Sr$_{2}$AgCuSe$_{2}$F$_{2}$ (P$\bar{4}$m2), conduction-band electrons; r²SCAN + SOC; Seebeck coefficient at 900 K (doping 1e+18 per cm³) -488 μV/K; Seebeck coefficient at 900 K (doping 1e+19 per cm³) -294 μV/K; Seebeck coefficient at 900 K (doping 1e+20 per cm³) -124 μV/K